First-principles data

formula & symmetry & case & method & remark & electron effective mass [m0] & experimental value \\
\hline
GaB$_5$N$_5$P & Amm2 & - & PBE+D3(BJ) & - & 0.48 & - \\
ScCu$_3$In$_2$O$_6$ & C2/m & +1.5% uniaxial strain along [010], other dimensions held & PBEsol & - & 0.54 & - \\
Al$_3$P$_2$As & Imm2 & on the lattice of Ga3P2As & r²SCAN+D3(BJ) & doubtful & 0.32 & - \\
ordered Ge$_{0.25}$Si$_{0.75}$O$_2$ & P2/m & -1.6% uniaxial strain along [100] & PBEsol & - & 0.46 & - \\
AgAuRe$_2$O$_8$ & I$\bar{4}$ & - & PBE & - & 0.85 & - \\
ordered In$_{0.375}$Ga$_{0.625}$Se & - & 2D sheet, +1% biaxial strain in its plane & LDA & - & 0.15 & - \\
In$_2$Ga$_3$AlN$_6$ & Pm & - & mBJ & - & 0.19 & - \\
ZnSnO$_2$ & P4mm & at 1 GPa & PBE+D3(BJ) & - & 0.49 & - \\
YInGa$_2$O$_6$ & P$\bar{3}$m1 & +3% biaxial strain in the (0001) plane & PBE & - & 0.30 & - \\
SrSnPCl & R3m & - & PBEsol & doubtful & 0.46 & - \\
TiSi$_2$O$_6$ & C222 & +0.75% biaxial strain in the (001) plane & PBEsol & doubtful & 3.13 & - \\
Cd$_5$HgS$_6$ & P3m1 & +2.25% shear strain between [0001] and [11-20] & LDA & - & 0.07 & - \\
monoclinic Na$_2$CO$_3$ & - & +1.2% biaxial strain in the (100) plane & PBE & - & 0.61 & - \\
MgCaO2 & R-3m & - & PBE & - & 0.36 & - \\
ordered Na$_{0.5}$Li$_{0.5}$S & P3m1 & - & PBEsol+D3(BJ) & - & 0.45 & - \\
Sr$_2$HfGeO$_6$ & Fm$\bar{3}$m & - & PBEsol+U & - & 0.37 & - \\
GeF2 & Pnma & -1.5% uniaxial strain along [010] & vdW-DF & - & 1.01 & - \\
ordered Sc$_{0.875}$In$_{0.125}$N & C2/m & - & PBEsol & doubtful: the gap is so narrow that the bands may be inverted & 0.31 & - \\
MgIn$_2$HfO$_6$ & P$\bar{3}$m1 & +2.25% uniaxial strain along [11-20] & PBEsol & - & 0.30 & - \\
HgTe & P3221 & -1% biaxial strain in the (0001) plane & PBEsol & doubtful: the gap is so narrow that the bands may be inverted & 0.27 & HgTe (F-43m): electron mass = 0.029 m_e (2e+15 carriers per cm³, bulk) \\
vacancy-ordered double perovskite Cs2PtCl6 & - & -1.5% biaxial strain in the (001) plane & GLLB-SC & - & 0.96 & - \\
rock-salt RbBr & Fm-3m & +3% biaxial strain in the (110) plane, other dimensions held & PBEsol & - & 0.37 & - \\
CsPbBr$_3$ & Pm$\bar{3}$m & on the lattice of CsPbI3 & r2SCAN & - & 0.30 & - \\
ZrTiO4 & Pmn21 & +2% biaxial strain in the (001) plane & PBE & - & 0.96 & - \\